Calculated properties

DFT-PBE run on SrHfSb2Se2 (P4mm, no. 99), with the lattice vectors of SrHfSb2Te2 (remark: without LO-TO splitting) finished: highest zone-center phonon = 162 cm-1
DFT-PBEsol run on w-indium nitride, -3.6% biaxial strain in (11-20), no Poisson relaxation finished: energy relative to the unstrained cell = 41.84 meV/atom, mean in-plane stress, positive in tension = -12.60 GPa
DFT-PBE run on CaAl2Si2 (P-3m1, no. 164), with the lattice vectors of SrAl2Si2 finished: mean distance to the nearest neighbour = 2.667 Å, mean distance from the Ca site to its 6 nearest neighbours = 3.152 Å
HSE06@PBE run on rock-salt CsH (Fm-3m) finished: computed smallest direct gap = 3.120 eV [experiment: band gap 4.4 eV (at zero pressure)]
DFT (LDA) run on silver chloride (P63mc, no. 186) finished: electron effective mass = 0.24 m_e [experiment: AgCl (Fm-3m): electron mass 0.431 m_e (polaron mass, cyclotron resonance)]
revPBE run on half-Heusler YNiBi finished: bulk modulus = 76 GPa
PET-MAD-S 1.6 (machine-learned potential) run on PbSi2C2Sn (P3m1, no. 156) finished: volume = 16.8 Å³/atom
DFT-PBE run on t-hafnium oxide (remark: doubtful: it includes the strain energy of another functional's geometry) finished: energy relative to the P21/c structure = 57.85 meV/atom
DFT-PBE run on ScZnTlC2 (P-4m2), at 15 GPa finished: lattice constant a = 3.724 Å, lattice constant c = 5.272 Å, density = 7.692 g/cm³, mean distance to the nearest neighbour = 2.211 Å, shortest distance from C to its first shell of neighbours = 2.160 Å, longest distance from C to its first shell of neighbours = 2.160 Å
DFT-PBEsol run on titanium aluminum carbide 312 MAX phase finished: density of states within about 0.4 eV of the Fermi level = 0.324 states/eV per atom
DFT-PBE run on Pt3Fe (Pm-3m), on the lattice of Ni3Fe finished: density of states within about 0.2 eV of the Fermi level = 1.084 states/eV per atom, mean Fermi velocity = 3.736 10⁵ m/s, spin polarisation near the Fermi level = -30.88 %, shear modulus (Hill average) = 269.4 GPa, Young's modulus (Hill average) = 727.1 GPa, elastic constant C11 = 1026 GPa
DFT-PBE run on YLiOSe (P3m1, no. 156) finished: formation energy = -2.18 eV/atom
DFT-PBE run on TaTiSi4 (Amm2, no. 38), with the lattice vectors of ZrTiSi4 finished: density of states within about 0.2 eV of the Fermi level = 0.481 states/eV per atom
DFT-PBEsol run on W5Ge4Si6 (Cm, no. 8) finished: volume = 14.0 Å³/atom
DFT-PBE run on HfSnTe4 (P-4m2, no. 115) finished: density of states within about 0.2 eV of the Fermi level = 0.504 states/eV per atom
MACE-MPA-0 (machine-learned potential) run on ScAgO3 (Pm-3m, no. 221) finished: formation energy = -0.86 eV/atom
DFT-r2SCAN run on Zn6SSe4Te (P3m1, no. 156) finished: computed smallest direct gap = 0.917 eV
DFT-PBE run on MnGa4 (Im-3m, no. 229), -3% uniaxial deformation along [110], cell otherwise fixed (remark: doubtful) finished: density of states within about 0.4 eV of the Fermi level = 0.355 states/eV per atom
DFT-PBEsol run on Ga2ScAlO6 (P4/mmm, no. 123) finished: formation energy = -1.57 eV/atom
DFT-r2SCAN run on PtCoNiSi6 (P3m1, no. 156) finished: density of states within about 0.2 eV of the Fermi level = 0.159 states/eV per atom
DFT-PBE run on PbCuOS (Pmmm, no. 47) finished: mean Fermi velocity = 4.626 10⁵ m/s
HSE06@PBE run on Al5Ga3Te4Se4, two-dimensional crystal, both in-plane lattice constants changed by +1.6% finished: computed band gap = 2.06 eV
GW (G₀W₀@PBE) run on 4H-silicon carbide, (0001) plane strained biaxially by +2.4% finished: computed smallest direct gap = 4.203 eV [experiment: unstrained SiC (cubic, F-43m): smallest direct gap 6.0 eV (300 K)]
DFT-PBEsol run on hafnium titanate (P21/m, no. 11), uniaxial [010] strain of +2.4% finished: lattice constant a = 5.605 Å, lattice constant b = 3.419 Å, lattice constant c = 7.140 Å, density = 7.533 g/cm³, mean distance to the nearest neighbour = 1.962 Å, shortest distance from Hf to its first shell of neighbours = 2.033 Å [experiment: unstrained HfTiO4 (Pbcn): density 7.21 g/cm³]